Computed values

With r²SCAN+rVV10, we obtain for Pd(AsF6)2 (No. 2) a square root of the a-axis mean-square displacement of F at 298 K of 0.136 Å, an rms vibrational amplitude of F in the b direction at 298 K of 0.132 Å and a square root of the c-axis mean-square displacement (MSD) of F at 298 K of 0.136 Å.

Calculations on Al at the Ti position (Al_Ti) in pyrochlore Tm2Ti2O7 (in the growth that favours it most) with r²SCAN with HSE06 band edges yield a defect formation energy with EF halfway between the VBM and CBM of 0.22 eV.